DFT results

β-Ti₄Bi₂O₁₁, Pb substituting for Bi (Pb_Bi), substitution level 1/4 / GGA-PBE / substitutional energy: 1.31 eV
Zr₂HfCN₂ in P3̄m1, No. 164, P substituting for C (P_C), substitution level 1/4 / GGA-PBEsol / substitutional energy: 1.22 eV
rutile-type IrO₂, W substituting for Ir (W_Ir), substitution level 1/8 / TPSS (remark: doubtful: it includes the strain energy of another functional's geometry) / substitutional energy: -3.45 eV
NbTiPb₂O₆ in P4/mmm, No. 123, F substituting for O (F_O) (next to 1 Nb and 1 Ti), substitution level 1/18 / SevenNet-0 (machine-learned potential) / substitutional energy: 0.10 eV